First-principles data

rhombohedral La2TaReN6 in R3 was studied in r2SCAN+rVV10, where its formation energy from the elements equals -1.3 eV per atom. Within an optimally tuned hybrid with spin-orbit coupling, monoclinic LuBiSe3 in P21/m is found to have a computed electronic band gap of 1.4 eV.